Q: What does the mean of r2SCAN and BEEF-vdW give for chemisorbed oxygen on Pt(111) with +1% lattice strain?
A: The O adsorption energy at 1/4 ML is -1.16 eV, the change in work function at 1/4 ML is 0.14 eV and the energy of swapping the top two layers under oxygen is 0.00 eV/atom.

Q: What does r2SCAN (VASP, free layers: 3, k points: 12, layers: 7) give for oxygen on Pd(111) at +5% strain?
A: The O adsorption energy at 1/4 ML is -1.71 eV.

Task: estimate the BEEF-vdW (VASP, free layers: 2, k points: 12, layers: 4) result for chemisorbed oxygen on Re(0001) with +1.5% lattice strain.
Answer: O adsorption energy at 1/4 ML -3.50 eV and upright O vibration at 1/4 ML 513 cm⁻¹